BaReO$_3$ (space group R$\bar{3}$m), under +1.5% of biaxial strain in the (111) plane (on the ordered crystal's own axes)
functional: vdW-DF-cx
density of states within about 0.4 eV of the Fermi level: 0.568 states/eV per atom

anatase TiO2 (space group I41/amd)
functional: PBE
calculated band gap: 2.12 eV
observed: band gap = 3.2 eV (anatase)

LaMgSi (space group I41md)
functional: LDA
lattice constant a: 4.336 Å
lattice constant c: 15.40 Å
density: 4.390 g/cm³
mean distance to the nearest neighbour: 2.792 Å
shortest distance between two atoms: 2.528 Å

ScLa$_2$FeO$_6$ (space group R$\bar{3}$)
functional: LDA
remark: not the ground state; doubtful
mean electron effective mass: 1.61 electron masses

Ca3GaAl2Sb (space group Imm2), (100) surface, 6.5 Å film
functional: r²SCAN+D3(BJ)-ATM
density of states within about 0.2 eV of the Fermi level: 0.363 states/eV per atom

In$_2$TeSe (space group R3m), 2D form, 2 layers
functional: LDA
remark: doubtful
electron affinity: 4.89 eV

In$_2$GaSbAs$_2$ (space group P3m1), (11$\bar{2}$0)-oriented surface, 4.4 Å film
functional: PBE+D3(BJ)
ionization potential: 5.00 eV

Cu2Sb-type MnAlGe (space group P4/nmm)
functional: LDA
remark: doubtful: it includes the strain energy of another functional's geometry
formation energy: -0.20 eV per atom

2H-CdI2 (space group P-3m1), sheet, 4 layers
functional: PBEsol+D3(BJ)
mean electron effective mass: 0.40 electron masses

LiCu2F5 (space group Cmcm), (001) surface, 14.6 Å film
functional: PET-OMat-S (machine-learned potential)
surface energy: 0.29 J/m²

Au5Sn (space group R32), Pd substituting for Au (next to 10 Au and 2 Sn), 20% Pd
functional: r²SCAN
lattice constant a: 5.113 Å
lattice constant c: 14.19 Å
mean distance from the doped site to its 12 nearest neighbours: 2.930 Å
change in volume per atom: -3.000 %

AuCuAl$_4$ (space group I422)
functional: PBEsol
volume: 16.0 Å³ per atom

WMoGe$_2$Si$_2$ (space group Amm2), (010)-oriented surface, 7.0 Å film
functional: PBE
work function: 4.32 eV

Al$_4$P$_3$As (space group R3m), neutral arsenic self-interstitial, 48-atom cell
functional: r²SCAN
net spin moment of the cell: 1 μB
largest spin moment on one atom: 0.272 μB

Cr$_2$SbBr$_2$I (space group Pmm2)
functional: r²SCAN
calculated band gap: 0.00 eV

BaCa$_2$NBi (space group P4/mmm)
functional: PBEsol
highest zone-centre vibration of the computed cell: 282.8 cm⁻¹

Ni$_2$GeSi (space group P2$_1$/m), (001)-oriented surface, 17.0 Å film
functional: LDA
work function: 4.57 eV

Ti$_2$VMoSi$_8$ (space group C222)
functional: PBEsol
density of states within about 0.4 eV of the Fermi level: 0.373 states/eV per atom
energy of mixing from TiMoSi4 and TiVSi4 in the F222 structure: -0.526 meV/atom

L12 FeNi$_3$ (space group Pm$\bar{3}$m), (111)-oriented surface, 4.0 Å film
functional: PBEsol
surface energy: 2.35 J/m²

TiMo$_3$C$_2$N$_2$ (space group P$\bar{3}$m1), (11$\bar{2}$0)-oriented surface, 4.3 Å film
functional: LDA
mean distance to the nearest neighbour: 2.028 Å
distance between the film's outermost nuclei: 2.712 Å
shortest distance between two atoms: 1.980 Å

NbMoSe4 (space group Pmmn), sheet, 2 layers
functional: PBE+D3(BJ)
density of states within about 0.2 eV of the Fermi level: 0.622 states/eV per atom

calcium tungstate (space group I4$_1$/a), (001)-oriented surface, 11.5 Å film
functional: PET-OMAD-S (machine-learned potential)
surface energy: 0.49 J/m²

Bi$_4$I$_3$Br (space group Cm)
functional: PBE+D3(BJ)
hole mass (harmonic mean over directions): 0.508 m_e
highest zone-centre vibration of the computed cell: 134.3 cm⁻¹
energy of mixing from BiI and BiBr in the C2/m structure: 3.631 meV/atom

SnGeSe$_4$, 2D form
functional: PBE
lattice constant a: 3.753 Å
lattice constant b: 6.512 Å
mean distance to the nearest neighbour: 2.629 Å
height between the outermost atoms: 3.144 Å
mean distance from Ge to its 6 nearest neighbours: 2.617 Å